Relaxed structures from a DFT study of MgCp2 adsorbed on bare W(110)

They can include metastable forms and reference structures, such as a clean host or a free molecule. Learned potentials proposed many of the starting structures, and made any amorphous part.

A slab (C10H10MgW64), relaxed in r2SCAN+rVV10 with the first 32 atoms held:
85
Lattice="10.9511 0 0 -3.6504 10.3248 0 0 0 28" pbc="T T F"
W 0.913 1.291 5
W 3.65 1.291 5
W 6.388 1.291 5
W 9.126 1.291 5
W 0 3.872 5
W 2.738 3.872 5
W 5.476 3.872 5
W 8.213 3.872 5
W -0.913 6.453 5
W 1.825 6.453 5
W 4.563 6.453 5
W 7.301 6.453 5
W -1.825 9.034 5
W 0.913 9.034 5
W 3.65 9.034 5
W 6.388 9.034 5
W 0 0 7.235
W 2.738 0 7.235
W 5.476 0 7.235
W 8.213 0 7.235
W -0.913 2.581 7.235
W 1.825 2.581 7.235
W 4.563 2.581 7.235
W 7.301 2.581 7.235
W -1.825 5.162 7.235
W 0.913 5.162 7.235
W 3.65 5.162 7.235
W 6.388 5.162 7.235
W -2.738 7.744 7.235
W 0 7.744 7.235
W 2.738 7.744 7.235
W 5.476 7.744 7.235
W 0.903 1.309 9.48
W 3.65 1.29 9.472
W 6.396 1.266 9.463
W 9.135 1.284 9.483
W 0.005 3.881 9.46
W 2.738 3.872 9.479
W 5.47 3.863 9.46
W 8.213 3.872 9.479
W 4.572 6.434 9.48
W -0.92 6.477 9.463
W 1.825 6.454 9.472
W 7.291 6.46 9.483
W -1.818 9.04 9.463
W 0.913 9.034 9.475
W 3.643 9.028 9.463
W 6.388 9.034 9.491
W 5.479 0.008 11.636
W 1.851 2.588 11.624
W 4.559 2.587 11.635
W 7.244 2.56 11.573
W -1.769 5.183 11.574
W 0.916 5.157 11.635
W 3.625 5.155 11.624
W -0.003 7.736 11.636
W 5.427 7.748 11.611
W 2.734 7.754 11.632
W -3.602 10.321 11.611
W -0.909 10.315 11.631
W 8.201 0.026 11.799
W 10.022 2.602 11.81
W 6.405 5.141 11.81
W -2.726 7.718 11.799
C 9.917 0.776 13.469
C 6.511 6.968 13.469
H 10.848 0.125 13.627
H 5.579 7.618 13.627
Mg 8.212 3.869 13.843
C 8.635 0.214 14.01
C 7.793 7.529 14.01
C 10.087 2.128 14.093
C 6.34 5.615 14.092
H 7.855 8.582 14.274
H 4.923 9.485 14.272
H 0.141 2.448 14.357
H 5.336 5.295 14.359
C 8.181 1.142 15.015
C 8.249 6.599 15.012
C 9.039 2.208 15.122
C 7.39 5.533 15.119
H 7.316 0.964 15.642
H -1.836 6.775 15.637
H 9.038 2.931 15.936
H 7.394 4.809 15.931

A slab (C10H10MgW64), relaxed in rev-vdW-DF2 with the first 32 atoms held:
85
Lattice="10.9873 0 0 -3.6624 10.3589 0 0 0 28.0924" pbc="T T F"
W 0.916 1.295 5.016
W 3.662 1.295 5.016
W 6.409 1.295 5.016
W 9.156 1.295 5.016
W 0 3.885 5.016
W 2.747 3.885 5.016
W 5.494 3.885 5.016
W 8.24 3.885 5.016
W -0.916 6.474 5.016
W 1.831 6.474 5.016
W 4.578 6.474 5.016
W 7.325 6.474 5.016
W -1.831 9.064 5.016
W 0.916 9.064 5.016
W 3.662 9.064 5.016
W 6.409 9.064 5.016
W 0 0 7.259
W 2.747 0 7.259
W 5.494 0 7.259
W 8.24 0 7.259
W -0.916 2.59 7.259
W 1.831 2.59 7.259
W 4.578 2.59 7.259
W 7.325 2.59 7.259
W -1.831 5.179 7.259
W 0.916 5.179 7.259
W 3.662 5.179 7.259
W 6.409 5.179 7.259
W -2.747 7.77 7.259
W 0 7.77 7.259
W 2.747 7.77 7.259
W 5.494 7.77 7.259
W 0.906 1.314 9.507
W 3.662 1.295 9.502
W 6.416 1.27 9.489
W 9.165 1.289 9.511
W 0.004 3.893 9.49
W 2.746 3.885 9.507
W 5.489 3.876 9.49
W 8.24 3.885 9.508
W -0.923 6.5 9.489
W 1.831 6.475 9.502
W 4.587 6.455 9.507
W 7.315 6.481 9.511
W -1.826 9.07 9.491
W 0.915 9.064 9.505
W 3.656 9.058 9.491
W 6.409 9.064 9.515
W 7.27 2.571 11.613
W -1.778 5.199 11.613
W 5.441 7.779 11.641
W -3.611 10.35 11.642
W 5.495 0.007 11.669
W 1.853 2.601 11.659
W 4.574 2.594 11.672
W 0.919 5.175 11.672
W 3.639 5.168 11.658
W -0.003 7.763 11.669
W 2.742 7.776 11.666
W -0.912 10.352 11.667
W 8.225 0.031 11.82
W 10.052 2.61 11.842
W 6.427 5.16 11.841
W -2.733 7.739 11.821
C 9.948 0.77 13.506
C 6.529 7.001 13.505
H 10.88 0.106 13.669
H 5.595 7.664 13.667
Mg 8.238 3.887 13.883
C 8.657 0.216 14.044
C 7.818 7.555 14.045
C 10.125 2.121 14.136
C 6.35 5.65 14.135
H 7.906 8.619 14.29
H 4.905 9.511 14.29
H 0.15 2.447 14.399
H 5.337 5.324 14.397
C 8.201 1.146 15.05
C 8.272 6.626 15.053
C 9.07 2.213 15.162
C 7.403 5.558 15.163
H 7.325 0.973 15.676
H -1.841 6.8 15.681
H 9.078 2.931 15.989
H 7.393 4.841 15.991

A slab (C10H10MgW64), relaxed in vdW-DF2 with the first 32 atoms held:
85
Lattice="11.2424 0 0 -3.7475 10.5994 0 0 0 28.7448" pbc="T T F"
W 0.937 1.325 5.133
W 3.747 1.325 5.133
W 6.558 1.325 5.133
W 9.369 1.325 5.133
W 0 3.975 5.133
W 2.811 3.975 5.133
W 5.622 3.975 5.133
W 8.431 3.975 5.133
W -0.937 6.625 5.133
W 1.873 6.625 5.133
W 4.684 6.625 5.133
W 7.495 6.625 5.133
W -1.874 9.274 5.133
W 0.937 9.274 5.133
W 3.747 9.274 5.133
W 6.558 9.274 5.133
W 0 0 7.428
W 2.811 0 7.428
W 5.622 0 7.428
W 8.431 0 7.428
W -0.937 2.65 7.428
W 1.873 2.65 7.428
W 4.684 2.65 7.428
W 7.495 2.65 7.428
W -1.874 5.299 7.428
W 0.937 5.299 7.428
W 3.747 5.299 7.428
W 6.558 5.299 7.428
W -2.811 7.95 7.428
W 0 7.95 7.428
W 2.811 7.95 7.428
W 5.622 7.95 7.428
W 0.925 1.341 9.734
W 3.747 1.323 9.723
W 6.566 1.298 9.711
W 9.375 1.319 9.74
W 0.004 3.981 9.715
W 2.81 3.974 9.729
W 5.616 3.968 9.715
W 8.432 3.974 9.731
W 1.874 6.626 9.723
W 4.695 6.608 9.733
W 7.488 6.631 9.739
W -0.945 6.651 9.711
W -1.871 9.28 9.719
W 0.936 9.274 9.727
W 3.744 9.268 9.718
W 6.558 9.275 9.748
W 5.628 0.005 11.941
W 7.434 2.636 11.888
W 1.897 2.666 11.931
W 4.676 2.652 11.944
W -1.814 5.314 11.889
W 0.943 5.297 11.944
W 3.723 5.283 11.93
W -0.009 7.944 11.941
W 2.804 7.953 11.938
W 5.566 7.951 11.918
W -3.694 10.597 11.919
W -0.932 10.595 11.939
W 8.409 0.034 12.089
W 10.289 2.672 12.112
W 6.574 5.277 12.11
W -2.789 7.915 12.089
C 10.221 0.781 13.947
C 6.633 7.165 13.95
H 11.137 0.134 14.047
H 5.717 7.811 14.045
Mg 8.431 3.974 14.18
C 8.926 0.221 14.438
C 7.925 7.726 14.446
C 10.364 2.132 14.55
C 6.49 5.815 14.551
H 8.051 8.783 14.641
H 5.056 9.763 14.641
H 0.102 2.524 14.791
H 5.51 5.418 14.785
C 8.412 1.16 15.406
C 8.439 6.787 15.412
C 9.257 2.258 15.513
C 7.595 5.686 15.514
H 7.519 0.994 15.994
H -1.913 6.953 16.002
H 9.227 2.988 16.317
H 7.623 4.955 16.317
